Calculated properties

HISS gives lithium at the hafnium position (LiHf) in baddeleyite-type hafnium(IV) oxide (net spin 2 μB at charge +1 and 1 μB at charge 0) (remark: the same atoms are lower as another defect; the host also self-traps holes; such values missed their lab check) an E_abs for hole photoemission to the valence band from q = +1 (vertical) of 2.86 eV.
r²SCAN predicts that interstitial sodium (Na_i) in low quartz (silicon(IV) oxide) (net spin 1 μB at charge 0 and 0 μB at charge -1, in a metastable form at charge 0) (remark: one charge is never the lowest (negative U); such energies were too low in their lab check) has a vertical optical ionization energy, electron to the conduction band, initial charge state -1 of 4.58 eV and an Eem for hole capture at q = -1 (vertical, if radiative) of 2.03 eV.
HSE06 predicts that tin at the silicon position (SnSi) in beta-trisilicon tetranitride (space group P63/m) (net spin 0 μB at charge 0 and 1 μB at charge -1) (remark: one charge is never the lowest (negative U); such energies were too low in their lab check) has a vertical optical ionization energy, electron to the conduction band, initial charge state -1 of 2.27 eV and an Eem for hole capture at q = -1 (vertical, if radiative) of 3.49 eV.
DD-r2SCAN predicts that a vacancy of O in alpha-Al2O3 (space group R-3c) (net spin 0 μB at charge 0 and 1 μB at charge -1) (remark: one charge is never the lowest (negative U); such values missed their lab check) has a vertical optical ionization energy, electron to the conduction band, initial charge state -1 of 3.10 eV and an Eem for hole capture at q = -1 (vertical, if radiative) of 7.05 eV.
HISS gives osmium at the zirconium position (OsZr) in monoclinic zirconium(IV) oxide (space group P21/c) (net spin 1 μB at charge +3 and 2 μB at charge +2) (remark: the host also self-traps holes; such values missed their lab check) an E_abs for hole photoemission to the valence band from q = +3 (vertical) of 1.83 eV.
HSE06 predicts that phosphorus at the oxygen position (PO) in indium gallium zinc oxide (space group P2/m) (with its cations ordered, on the O site with 3 In + 1 Zn neighbours at a mean 2.12 Å, net spin 0 μB at charge +7 and 1 μB at charge +6, in a metastable form at charge +6) (remark: it has rearranged away from the named sites; one charge is never the lowest (negative U); an unsure charge correction; such energies were too low in their lab check) has a vertical optical ionization energy, electron to the conduction band, initial charge state +6 of 2.41 eV and an Eem for hole capture at q = +6 (vertical, if radiative) of 0.61 eV.